r2SCAN+rVV10 predicts that 37Al2O3·43.8HfO2·19.2ZrO2 glass (remark: a learned potential made the glass) has a mass density of 5.875 g cm⁻³, a Young's modulus of elasticity of 148 GPa, an average cation coordination number of 5.42, a mean bond distance of 1.977 Å and an E_form of -3.45 eV/atom.
r2SCAN+rVV10 gives 28.6Al2O3·57.1SnO2·14.3In2O3 glass (remark: a learned potential made the glass) a mass density of 5.501 g cm⁻³, a Young's modulus of elasticity of 137 GPa, an average cation coordination number of 5.34, a mean bond distance of 1.998 Å and an E_form of -2.29 eV/atom.